{"formula": "short-circuited CoAl(110)/wurtzite AlN(0001)/CoAl(110) capacitor", "case": "idealized single-domain stack with sharp interfaces, film of 8 cation planes, its in-plane lattice imposed on CoAl (CsCl prototype)", "xc": "PBEsol on r2SCAN+rVV10 geometries", "remark": "the same calculation in r2SCAN+rVV10 missed its lab check; includes any change in the interface's bonding", "change in electron barrier height on polarisation reversal (pointing away from the electrode minus towards it) [eV]": -0.47}
{"formula": "amorphous In-Zn oxide (In:Zn = 1:5)", "case": "Zn atom (neighbours O at 1.92, 1.95, 1.98 and 2.04 Å; nearest metal Zn at 2.75 Å; 2.43 Å from the defect) at interstitial H (charge +1; as a hydroxyl; nearest metals Zn at 2.4 Å, Zn at 2.4 Å, Zn at 2.6 Å, Zn at 2.7 Å and Zn at 2.7 Å)", "xc": "HSE06 on r2SCAN geometries", "remark": "such values missed their lab check; a learned potential made the glass", "⁶⁷Zn C_Q [MHz]": 18.3, "electric field gradient asymmetry parameter": 0.70}